- Ca₂TiPt₇P₃ (space group I4̄m2): r2SCAN meta-GGA n(Ti 3d) per atom summed over filled states 2.7, occupied Ti 3d band centre relative to EF -3.41 eV, n(Pt 5d) per atom summed over filled states 8.9, occupied Pt 5d band centre relative to EF -4.20 eV, n(P 3p) per atom summed over filled states 3.9, occupied P 3p band centre relative to EF -5.00 eV